{"formula": "tetragonal lithium platinum hydride (LiPtH)", "sg": "P4/mmm", "case": "element: H", "xc": "r²SCAN, harmonic", "square root of the one-axis MSD of hydrogen atoms at 298 K calculated with the r²SCAN functional [Å]": 0.148}